Compound & Case & Method & Remark & Result \\
\hline
N_i at the Σ5 (310)[001] STGB in fcc Cu & GB area per N atom 0.20 nm², pulled perpendicular to the GB at 0 K with Poisson contraction suppressed, GBs spaced 12 Å apart in a 40-site bicrystal of minimum transverse size 3.6 Å, strain referred to the length L$_0$ of the pure bicrystal & r2SCAN & - & distance between the Cu-N neighbours that the load stretches most (at 0% strain) 2.08 Å; maximum void radius (center to nearest nucleus) at 0% strain 2.1 Å \\
MFM capacitor at 0 V (ferroelectric: tetragonal P4mm PbZr$_{0.5}$Ti$_{0.5}$O$_3$ (001), both electrodes: Au (001)) & 16 cation planes thick, ending in (Zr,Ti)O2 below and PbO above, ordered alloy, fcc Au strained to fit the film, abrupt single-domain model, polarized toward the top interface & RPBE on r2SCAN+rVV10 geometries & the same calculation in HSE06 missed its lab check; sensitive to the k-mesh & n-type SBH (polarization away from the interface) 1.78 eV; Φ$_n$ (P pointing toward the interface) 0.74 eV; E$_F$ − E$_V$ at the interface that the polarisation points away from 0.73 eV; Schottky barrier for holes Φ$_{Bp}$ (P toward the contact) 1.77 eV \\
antiferrodistortive SrTiO$_3$ & gold atom occupying a titanium lattice site, total magnetization (μB): 1 for q = 0, 0 for q = -1 & r2SCAN & one charge is never the lowest (negative U); depends on the cell's size; may include a distortion of the host itself; such values missed their lab check & E$_{rel}$ (q = 0, from the q = -1 geometry) 1.03 eV; mean number of phonons emitted (Huang–Rhys factor) on relaxing in charge state 0 from the charge -1 geometry 40; effective harmonic phonon energy of the q = 0 potential energy curve in the 0/-1 configuration coordinate diagram 20 meV; E$_{rel}$ (q = -1, from the q = 0 geometry) 1.05 eV; mean number of phonons emitted (Huang–Rhys factor) on relaxing in charge state -1 from the charge 0 geometry 40; effective harmonic phonon energy of the q = -1 potential energy curve in the 0/-1 configuration coordinate diagram 20 meV \\
LaF$_3$(0001) surface & ligand transfer F* + SiFCl3 → Cl* + SiF2Cl2, which hands Cl to a top La atom (originally bonded to 9 F), simulation cell with a 1.33 nm² cross-section parallel to the surface & HSE06-D3(BJ)//r2SCAN+rVV10 & not checked against measurements; other bonds change too & E(separated products) − E(most strongly bound state found) 0.74 eV \\
gaseous Mo(NMe2)4 & name: tetrakis(dimethylamido)molybdenum & binary-encounter-Bethe (BEB) theory on G0W0 levels//ωB97X-D3(BJ) & not checked against measurements & Maxwellian electron-impact ionization rate coefficient at T$_e$ = 2 eV 3.7e-15 m³/s; Maxwellian electron-impact ionization rate coefficient at T$_e$ = 3 eV 1.8e-14 m³/s; Maxwellian electron-impact ionization rate coefficient at T$_e$ = 5 eV 8.1e-14 m³/s; Maxwellian electron-impact ionization rate coefficient at T$_e$ = 10 eV 3.5e-13 m³/s \\
Ta$_3$N$_5$ (amorphous) & reaction Ta-N + H2S → Ta-SH + H-N of one molecule with one Ta-N bond, reaction at the bond whose TS lies lowest of those examined & r2SCAN+rVV10 & barely checked against measurements; a learned potential made the glass; probably about 0.2 eV too low, to judge by coupled cluster on molecules; the search is unsure in glasses with a metal; the molecule may have easier ways to react; the attacked bond doesn't fully break & reaction barrier measured from the molecule's most stable state beside the bond 0.31 eV \\
polar o-Hf$_{0.5}$Zr$_{0.5}$O$_2$(001) (space group Pca2_1) between ZrN(001) electrodes in short circuit & 8 cation planes thick, ordered alloy, rock-salt ZrN strained to fit the film, abrupt single-domain model, polarization counted from cubic fluorite, polarized from bottom to top, with one O moved from the film's outermost layer into the electrode at the bottom interface, one per 53 Å², neutral cell, planes counted from the interface that the polarization points away from & r2SCAN+rVV10 & not checked against measurements; the defect may be spread over several sites & layer-projected DOS at the Fermi energy, cation layer 1 0.061 per eV per cation; layer-projected DOS at the Fermi energy, cation layer 2 0.011 per eV per cation; layer-projected DOS at the Fermi energy, cation layer 3 0.0012 per eV per cation; layer-projected DOS at the Fermi energy, cation layer 4 0.00014 per eV per cation; layer-projected DOS at the Fermi energy, cation layer 5 0.00021 per eV per cation; layer-projected DOS at the Fermi energy, cation layer 6 0.0023 per eV per cation \\
one nitrogen atom introduced into the amorphous W$_{64}$B$_{20}$N$_{16}$ structure & one supercell, lowest-energy site, W at 2.00, 2.05, 2.12, 2.13 and 2.23 Å, without ZPE & r2SCAN & not checked against measurements; a learned potential made the glass & solution energy E$_{sol}$ at the lowest-energy site (per atom, referenced to N$_2$ gas) -0.80 eV \\
Ru(0001), with a full layer of H in fcc hollows & N atom (bonded to 2 H and C, and to Ru of the surface; donating an H bond to O) of intact adsorbed (3-aminopropyl)triethoxysilane, coverage 0.63 per nm² & r2SCAN ΔSCF on r2SCAN+rVV10 geometries & not checked against measurements; at best metastable, as a reacted form is lower & core-level N 1s binding-energy shift (relative to N bonded to 2 H and C in gaseous APTES, after adding the adsorbate-free surface's work function) -0.46 eV; initial-state part of the N 1s shift (relative to N bonded to 2 H and C in gaseous APTES, after adding the adsorbate-free surface's work function) 2.47 eV; final-state (screening) part of the N 1s shift (relative to N bonded to 2 H and C in gaseous APTES, after adding the adsorbate-free surface's work function) -2.93 eV \\
In-Ga-O in the amorphous phase (In:Ga at. ratio 2:1) & O atom (bonded to 2 In and 2 Ga; 2.69 Å from the defect) at an O vacancy holding one H (charge +1; as H on metal; the missing O was bonded to 1 In and 2 Ga; nearest metals In at 1.6 Å, Ga at 1.9 Å, Ga at 3.2 Å, In at 3.2 Å and Ga at 3.3 Å) & r2SCAN & such values missed their lab check; a learned potential made the glass; includes a lasting rearrangement of the glass & ¹⁷O NMR quadrupolar coupling parameter C_Q 1.35 MHz; asymmetry parameter of the nuclear quadrupole interaction 0.48 \\
MFM capacitor at 0 V (ferroelectric: tetragonal P4mm KNbO$_3$ (001), both electrodes: V (001)) & 16 cation planes thick, ending in NbO2 below and KO above, bcc V strained to fit the film, abrupt single-domain model, polarized away from the top interface, reached by spontaneous reversal from the opposite polarity, at the interface that the polarization points toward & r2SCAN+rVV10 & not checked against measurements; the electrode is strained by up to 5.8% & areal number density of film O to electrode V contacts 12.7 per nm²; minimum distance between O in the film and V in the electrode 1.96 Å; average O(film)–V(electrode) bond length 1.96 Å; areal number density of film Nb to electrode V contacts 31.7 per nm²; minimum distance between Nb in the film and V in the electrode 2.76 Å; average Nb(film)–V(electrode) bond length 2.89 Å \\
gaseous MnCp(CO)(N2)⁻ & doublet, anion of: carbonyl(cyclopentadienyl)(dinitrogen)manganese & ωB97M-V//ωB97X-D3(BJ) & the quartet is spin-contaminated, so the true gap may differ much; spin-contaminated & change in electronic energy from doublet to quartet 0.42 eV \\
Ga-Zn-O in the amorphous phase (Ga:Zn at. ratio 1:2) & O atom (neighbours Ga at 1.84 Å (which has 4 O), Zn at 1.91 Å (4 O), Ga at 1.94 Å (5 O)), pristine, quenched model 4, 1 eV broadening, energies calibrated against the measured ZnO peak & r2SCAN with half a core hole & such values missed their lab check; a learned potential made the glass & X-ray absorption onset E$_{onset}$ at the O K edge (0.25 Mb criterion) 532.70 eV; intensity-weighted mean energy of the O K-edge absorption (528–548 eV) 539.17 eV; energy position of peak 1 of 2 in the O K-edge X-ray absorption near-edge structure 536.4 eV; O K-edge NEXAFS peak energy (2nd peak out of 2) 540.8 eV \\
bilayer of WSiGeN4 (N-Si-N-W-N-Ge-N from the bottom) on WSi2N4 in AbBcBbA CbBaBbC stacking & anion positions in capital letters, lowest plane first, strained to remove the lattice mismatch & rev-vdW-DF2 & not checked against measurements & VBM energy with the top-side vacuum level set to zero -5.791 eV; E$_C$ − E$_{vac}$,top -3.954 eV \\
breakdown of CoH(PF$_3$)$_2$ already adsorbed on Co/Si-terminated CoSi$_2$(110) into CoH(PF$_3$)* and PF$_3$* & - & optB88-vdW//rev-vdW-DF2 & this method puts whole depositions too far uphill & ΔE of reaction with adsorbates at infinite separation -0.72 eV \\
aqueous conversion of [RuO2(H2PO4)(OH)(H2O)] (trigonal bipyramidal, singlet, ligand bound by 1 phosphoryl O, protonated at phosphoryl O ×2) to [RuO(HPO4)(OH)2] (square pyramidal, singlet, ligand bound by 2 phosphoryl O, protonated at phosphoryl O) & balanced by liquid water; ligand, in any protonation state: phosphate & r2SCAN-D4/SMD//B3LYP-D4 with no outer waters & not checked against measurements; a closed shell was kept, though an open one is lower & standard-state Gibbs free energy change (25 °C) 4.3 kJ/mol \\
amorphous Ga-Zn oxide (Ga:Zn = 5:1) & O atom (bonded to 3 Ga; 3.26 Å from the defect) at interstitial H (charge -1; as a hydroxyl; nearest metals Ga at 2.4 Å, Ga at 2.6 Å, Zn at 2.6 Å, Ga at 2.7 Å and Zn at 2.9 Å) & HSE06 on r2SCAN geometries & such values missed their lab check; a learned potential made the glass; metals trap two of the electrons; includes a lasting rearrangement of the glass & ¹⁷O NMR quadrupolar coupling parameter C_Q 5.51 MHz \\
α-CaF$_2$ & fluorine-site vacancy, total magnetization (μB): 1 for q = 0, 0 for q = -1 & HSE06 & - & mass-weighted lattice relaxation ΔQ between the 0 and -1 charge states 2.12 amu^½ Å; largest atomic displacement between the 0 and -1 charge states 0.13 Å \\
borosilicate glass with an atomic ratio B:Si = 4:15 (modeled as Si$_{30}$B$_8$O$_{72}$) & one triplet O2 molecule, at one cell's bottleneck, in a ring of 7 Si, 3 B and 10 O atoms, centred 2.49 Å from the nearest atom of the undisturbed glass, closest contact O to O 2.65 Å & rev-vdW-DF2 on r2SCAN+rVV10 geometries & not checked against measurements; the glass is a bond-switching model; the search can miss sites where the gas takes an electron or reacts & energy barrier for permeation from the gas phase to the highest saddle point on the most favourable path through the glass 0.29 eV; diffusion barrier (highest point on the lowest-barrier path through the glass, relative to the lowest-energy site) 0.57 eV \\
polar orthorhombic (Pca21) Hf0.5Zr0.5O2 with Zn on 3.12% of the cation sites and compensating vacancies on 1.56% of the O sites & (001) film at -2% biaxial strain, one quasi-random Zr16Hf15ZnO63 cell & r2SCAN+rVV10 & - & mean bond length of hafnium atoms 2.113 Å \\
reaction CO* → C* + O* on Al/Co-terminated CoAl(110) precovered with 6.6 O per nm² & 0.91 nm² of surface per periodic cell & harmonic transition-state theory on RPBE//rev-vdW-DF2 & any barrier to entering the layer is left out & log10(s$_r$) at 300 °C, with s$_r$ the reactive sticking coefficient without blocking by the layer -4.4 \\
Zn_Al near the a-Al$_2$O$_3$/a-InGa$_3$Zn$_2$O$_8$ interface & interface 2, depth 0.2 Å into a-Al$_2$O$_3$, 4 oxygen neighbors & HSE06 & one site in one model & total spin magnetization in charge state 0 1 μB; shortest bond length of the Zn atom, to O, charge state 0 1.890 Å; net atomic charge on the Zn atom from IAO population analysis, charge state 0 1.55 e; maximum on-site spin moment from Hirshfeld partitioning, on O, charge state 0 0.48 μB \\
a Ge dangling bond (backed by three Ge) near the interface of GeO2 on Ge(001) & 0.9 Å into the Ge from interface 1, total charge 0, reaction: Ge-H + HCl → Ge-Cl + H2 & r2SCAN+rVV10 & one path at one site in one model; not checked against measurements & forward barrier height 1.67 eV; reverse barrier 1.06 eV; reaction energy 0.61 eV \\
amorphous GeSe & reaction Ge-Ge + HF → Ge-F + H-Ge of one molecule with one Ge-Ge bond, at one 2.5 Å bond picked as typical, with the attacked Ge bonded to 2 Se and 2 Ge, and the leaving Ge to 2 Se and 2 Ge at angles of 92°, 99° and 144° to the bond & transition-state theory on r2SCAN+rVV10 & not checked against measurements; a learned potential made the glass; no tunnelling or back reaction & log₁₀(k$_0$/s⁻¹) at 25 °C, with the zero-point term absorbed into the prefactor k$_0$ 13.7; common logarithm of the rate constant in s⁻¹ at T = 400 °C, given a molecule neighboring the bond -2.3; decadic logarithm of the rate in s⁻¹, normalised per bond, with the dissolved molecules in equilibrium with 1 bar of gas at 400 °C -5.3; log₁₀(k$_0$/s⁻¹) at 400 °C, with the zero-point term absorbed into the prefactor k$_0$ 12.8; common logarithm of the rate constant in s⁻¹ at T = 900 °C, given a molecule neighboring the bond 3.8; decadic logarithm of the rate in s⁻¹, normalised per bond, with the dissolved molecules in equilibrium with 1 bar of gas at 900 °C -0.5 \\
MoCl$_4$ on Mo(110) with 10.7 preadsorbed NH per nm² & 1.12 nm² of surface per periodic cell & RPBE//rev-vdW-DF2 & the same calculation in rev-vdW-DF2 missed its lab check on clean surfaces; an adsorbed state may be short-lived; it may split as it lands & change in adsorption energy relative to the clean surface (positive = weaker binding) 2.81 eV \\
the aqueous cleavage of the Ge-Si bond of GeH3-SiH3 (a cluster model of SiGe) by NH2O⁻ & 3 further explicit waters, etchant at 1 mol/L, direct path with no adduct & DLPNO-CCSD(T)/CBS//B3LYP-D4 plus ωB97M-V/SMD solvation & this method missed its lab check; ωB97M-V's barriers for Ge and SiGe are far above those from measured etch rates & ΔG‡(25 °C, largest rise from reactants or any earlier minimum) 130.5 kJ/mol; log10 of the reaction rate per bond in 1/s from the Eyring equation at 25 °C with 1 M etchant -10.1 \\
W at the coherent Rh(111)/Ru(0001) interface & one impurity atom per 0.75 nm², near-coincidence match of 1:1 surface cells, in-plane rotation 0°, misfit accommodated by straining the ruthenium -0.6% and -0.6% & r2SCAN & not checked against measurements; an idealized interface, with no sites tried inside the Ru & lowest segregation energy, referenced to a substitutional site in bulk Rh (negative values favour segregation) 0.19 eV \\
the reaction cyclo[CCHCH(O)CHCH]* → cyclo[CCCHCH(O)CH]* + H* on Rh(100) & - & harmonic transition-state theory on r2SCAN+rVV10//rev-vdW-DF2 & the same calculation in rev-vdW-DF2 missed its lab check on barriers & log10 k$_{fwd}$ (s⁻¹) at 200 °C 8.2; log10 k$_{fwd}$ (s⁻¹) at 300 °C 9.1; log10 k$_{fwd}$ (s⁻¹) at 400 °C 9.8; log₁₀(k_−1/s⁻¹), reverse step, per site with θ = 1 for each reacting adsorbate, T = 300 °C 8.5 \\
low-cristobalite SiO$_2$(101) carrying 4.9 single (Q³) SiOH groups per 100 Å² & reaction O-SiH3* + MeOH → O-SiH2(OMe)* + H2 (co-reactant's ligand exchange; following O-H* + SiH3(NiPr2) → O-SiH3* + HNiPr2; the grafted Si is bonded to one O of the surface), calculated in a cell of 1.63 square nanometers & transition-state theory on HSE06-D3(BJ)//r2SCAN+rVV10 with a ωB97M-V cluster correction & r2SCAN+rVV10 missed its lab check on barriers; a higher saddle may lie on the way & log10 of the gas-surface reaction rate per available site (s⁻¹) at a reactant partial pressure of 1 Torr and 100 °C -11.3; log10 of the gas-surface reaction rate per available site (s⁻¹) at a reactant partial pressure of 1 Torr and 200 °C -9.0; log10 of the gas-surface reaction rate per available site (s⁻¹) at a reactant partial pressure of 1 Torr and 300 °C -7.5; log10 of the gas-surface reaction rate per available site (s⁻¹) at a reactant partial pressure of 1 Torr and 400 °C -6.5; log10(k/s⁻¹) from the adsorbed state at 100 °C -9.5; log10(k/s⁻¹) from the adsorbed state at 200 °C -5.3 \\
transition state of the gas-phase protolysis Zr(N(CH3)2)4 + N2H4 → Zr(N(CH3)2)3(NH2NH) + HN(CH3)2 & via the spin-singlet route & ωB97X-D3(BJ) & - & d(H–N) of the forming bond 1.36 Å; Mayer bond order of the forming H-N bond 0.38 \\
zinc blende GaN co-doped with 16.7% Zn and 16.7% Sn on the cation sites & fully relaxed, single Ga$_{32}$Zn$_8$Sn$_8$N$_{48}$ SQS & r2SCAN+rVV10 & - & average Bader charge per Ga atom 1.65 e; average Bader charge per Sn atom 2.01 e; average Bader charge per Zn atom 1.10 e; average Bader charge per N atom -1.62 e \\
HfO$_2$ (monoclinic, (001) orientation) on SiO$_2$ (amorphous) & Hf atom (bonded to 6 O at 2.04 to 2.31 Å; 2.0 Å from the defect's centre; 3.9 Å into the monoclinic HfO2 from the interface) at an O vacancy (charge -2; 2.5 Å into the monoclinic HfO2 from the interface) in a stack & r2SCAN ΔSCF on HSE06 geometries & atoms' shifts narrowly missed their lab check; one small model of the interface; the frozen core made Hf's shifts 21% too large in test molecules & defect-induced shift in the Hf 4f binding energy of the same atom -2.25 eV \\